First-principles data

At the ωB97M-V/SMD//B3LYP-D4 level, Si(SiH3)2(OH)-SiH3 + 2 HF (aqueous Si–Si cleavage, Si cluster model) (extra explicit H2O: 3, etchant: 1 mol/L, preassociated, mechanism: associative) (remark: this method missed its lab check) shows a Gibbs free energy barrier at 25 °C (largest rise from the reactants or any preceding minimum) of 104.3 kJ mol⁻¹ and a log₁₀(k_TST/s⁻¹) per bond (25 °C, [preassociated etchant] = 1 M) of -5.5. At the r²SCAN+rVV10 level, the reaction OH* + EtOH → OEt* + H2O (EtOH = ethanol) on methylated amorphous SiO2 with 2.8 Si-CH3/nm² and 1.4 OH/nm² (model of SiOCH) (in-plane cell area 1.45 nm²) (remark: not checked against measurements; one patch of a glass that a learned potential made; the slab may have a lower form) shows an E(adsorbed products) − E(separated reactants) of -0.52 eV, an overall reaction energy, separated reactants to separated products of -0.18 eV and a reaction energy for desorption of the gaseous product of 0.34 eV.